DFT results

Formula  Space group  System  Method  Formation energy [eV]
GaAl₃P₃As  Amm2  neutral P on the Al site (next to 1 As and 3 P), 32-atom cell, from the pure elements  PET-MAD-S 1.6 (machine-learned potential)  2.9